First-principles data

With r²SCAN+rVV10 on r²SCAN geometries, we obtain for copper interstitial in amorphous TiO2 (total charge +1, E_F halfway between the band edges, sample mean over cells with the metal at each cell's lowest-energy site) (remark: not checked against measurements; a learned potential made the glass) an insertion energy relative to bulk Cu of -0.56 eV and a solution energy relative to a free Cu atom of -4.70 eV.
With RPBE on r²SCAN geometries, we obtain for a substitutional Ag impurity at the Sc site in scandium trialuminide (No. 221) (remark: not checked against measurements) a defect formation energy of dissolved Ag, chemical potentials fixed by bulk Ag and bulk Sc of 2.60 eV.